r2SCAN meta-GGA predicts that a Ga atom (neighbours O at 1.84, 1.86, 1.86, 1.94 and 2.10 Å; nearest metal Ga at 2.87 Å; 4.7 Å from the defect) at an O vacancy with one H 2.9 Å away (charge 0; as H on metal; the missing O was bonded to 3 Ga; the metals nearest to the vacant site are Ga at 1.4 Å, Ga at 1.8 Å, Ga at 2.6 Å, Ga at 3.4 Å and Ga at 3.5 Å) in non-crystalline Ga2O3 (remark: not checked against measurements; a learned potential made the glass; this method's Ga and In couplings were 30 to 70% too small in two measured radicals; the isotropic part lacks core polarization; this form is never the stable one in HSE06) has a ⁶⁹Ga isotropic hyperfine coupling constant of 63.4 MHz, a smallest-magnitude principal value of the ⁶⁹Ga hyperfine tensor of 60.5 MHz, a gallium-69 principal hyperfine parameter A of intermediate magnitude of 60.6 MHz and a gallium-69 principal hyperfine parameter A of largest magnitude of 69.0 MHz.
HSE06 on r2SCAN geometries gives a Ga atom (neighbours O at 1.86, 1.88, 1.88 and 1.92 Å; nearest metal Zn at 2.80 Å; 4.9 Å from the defect) at an O vacancy holding one H (charge 0; as H on metal; the missing O was bonded to 3 Ga; nearest metals Ga at 1.7 Å, Ga at 1.9 Å, Ga at 2.3 Å, Zn at 3.4 Å and Zn at 3.7 Å) in amorphous gallium-zinc oxide (1:2 Ga:Zn) (remark: not checked against measurements; a learned potential made the glass; it may ionize in a larger cell; this method's Ga and In couplings were 30 to 70% too small in two measured radicals; the isotropic part lacks core polarization; this form is never the stable one in HSE06) a ⁶⁹Ga isotropic hyperfine coupling constant of 169 MHz, a smallest-magnitude principal value of the ⁶⁹Ga hyperfine tensor of 165 MHz, a gallium-69 principal hyperfine parameter A of intermediate magnitude of 166 MHz and a gallium-69 principal hyperfine parameter A of largest magnitude of 177 MHz.
HSE06 on r2SCAN geometries gives a Ga atom (neighbours O at 1.82, 1.87, 1.94 and 1.97 Å; nearest metal Ga at 2.84 Å; 1.64 Å from the defect) at an O vacancy with one H 2.3 Å away (charge 0; as H on metal; the missing O was bonded to 3 Ga; the metals nearest to the vacant site are Ga at 1.6 Å, Ga at 1.7 Å, Ga at 1.9 Å, Zn at 3.2 Å and Ga at 3.3 Å) in amorphous gallium-zinc oxide (5:1 Ga:Zn) (remark: not checked against measurements; a learned potential made the glass; this method's Ga and In couplings were 30 to 70% too small in two measured radicals; the isotropic part lacks core polarization; this form is never the stable one in HSE06) a ⁶⁹Ga isotropic hyperfine coupling constant of 671 MHz, a smallest-magnitude principal value of the ⁶⁹Ga hyperfine tensor of 639 MHz, a gallium-69 principal hyperfine parameter A of intermediate magnitude of 642 MHz and a gallium-69 principal hyperfine parameter A of largest magnitude of 730 MHz.
r2SCAN meta-GGA gives a Ga atom (neighbours O at 1.81, 1.88, 1.89, 2.04 and 2.08 Å; nearest metal Ga at 2.87 Å; 4.92 Å from the defect) at an O vacancy holding one H (charge 0; as H on metal; the missing O was bonded to 2 Ga and 1 Zn; nearest metals Ga at 1.7 Å, Ga at 1.9 Å, Zn at 2.3 Å, Zn at 3.0 Å and Zn at 3.3 Å) in amorphous gallium-zinc oxide (1:1 Ga:Zn) (remark: not checked against measurements; a learned potential made the glass; it may ionize in a larger cell; this method's Ga and In couplings were 30 to 70% too small in two measured radicals; the isotropic part lacks core polarization; this form is never the stable one in HSE06) a ⁶⁹Ga isotropic hyperfine coupling constant of 171 MHz, a smallest-magnitude principal value of the ⁶⁹Ga hyperfine tensor of 166 MHz, a gallium-69 principal hyperfine parameter A of intermediate magnitude of 167 MHz and a gallium-69 principal hyperfine parameter A of largest magnitude of 179 MHz.